Computed values

[r2SCAN+rVV10 with HSE06 band edges] ZnMgLa₂Te₅ [Cmc2₁], substitutional calcium on the lanthanum site, 4a (0, 0.11, 0), allowed μi giving the lowest defect ΔHf: defect formation enthalpy with the Fermi energy at midgap = 0.44 eV
[HSE06] pyrite-type SiN₂, (100) surface, N-terminated, with Si beneath, from the bulk band edges: IP = 7.36 eV
[r2SCAN+rVV10] Mg2CdTeSe2 [Cmc21], (100) surface, ending in MgSe over MgSe, from the bulk band edges: IP = 6.26 eV
[r2SCAN] CoHfP [Pnma], (001) surface, Co-terminated, with P beneath: isotropic part of the surface stress tensor (positive for tension) = 1.6 N/m